DFT results

Q: What does LAK on r2SCAN geometries give for a Zn atom (bonded to 4 O; 3.71 Å from the defect) at an O vacancy (charge +2; the missing O was bonded to 1 Ga and 3 Zn; nearest metals Zn at 2.3 Å, Zn at 2.5 Å, Zn at 2.6 Å, Ga at 2.8 Å and Zn at 3.2 Å) in amorphous In-Ga-Zn-O (In:Ga:Zn = 1:3:6) (remark: such values missed their lab check; a learned potential made the glass; includes a lasting rearrangement of the glass)?
A: The quadrupole coupling C_Q of ⁶⁷Zn is -17.5 MHz.

Q: What does r²SCAN give for a Zn atom (bonded to 4 O; to 5 O without the defect; 2.87 Å from the defect) at interstitial H (charge +1; as a hydroxyl; nearest metals Ga at 2.4 Å, Zn at 2.6 Å, Ga at 2.7 Å, Zn at 2.9 Å and Ga at 3.1 Å) in amorphous Ga-Zn-O with Ga:Zn = 1:1 (remark: such values missed their lab check; a learned potential made the glass; the sign means little, as η is near 1)?
A: The quadrupole coupling C_Q of ⁶⁷Zn is -22.8 MHz and the field-gradient asymmetry η is 0.97.

Task: estimate the HSE06 on r2SCAN geometries result for a Zn atom (bonded to 4 O; 3.61 Å from the defect) at an O vacancy holding one H (charge +1; as H on metal; the missing O was bonded to 1 In and 3 Zn; nearest metals Zn at 2.0 Å, Zn at 2.2 Å, In at 2.6 Å, Zn at 2.7 Å and Zn at 3.2 Å) in amorphous In-Zn oxide (In:Zn = 1:5) (remark: such values missed their lab check; a learned potential made the glass).
Answer: quadrupole coupling C_Q of ⁶⁷Zn -12.8 MHz

Task: estimate the r²SCAN result for a Zn atom (bonded to 4 O; 3.73 Å from the defect) at an O vacancy (charge +2; the missing O was bonded to 1 In and 2 Ga; nearest metals Ga at 1.8 Å, In at 2.4 Å, Ga at 2.7 Å, Ga at 3.2 Å and In at 3.6 Å) in amorphous In-Ga-Zn-O (In:Ga:Zn = 1:1:2) (remark: such values missed their lab check; a learned potential made the glass).
Answer: quadrupole coupling C_Q of ⁶⁷Zn 30.4 MHz and field-gradient asymmetry η 0.08